Simulation summary

[HSE06 on r²SCAN geometries] melt-quenched amorphous InGaZnO4 (quench rate 3 K/ps), O atom (bonded to 1 In and 2 Zn; 3.72 Å from the defect) at interstitial H (charge -1; as a hydroxyl; nearest metals Zn at 2.2 Å, In at 2.6 Å, Ga at 2.6 Å, In at 2.7 Å and In at 2.8 Å) (remark: such values missed their lab check; a learned potential made the glass; metals trap two of the electrons, and in HSE06 such forms are almost never as stable as charge +1; includes a lasting rearrangement of the glass): C_Q (e²qQ/h) of ¹⁷O = -4.83 MHz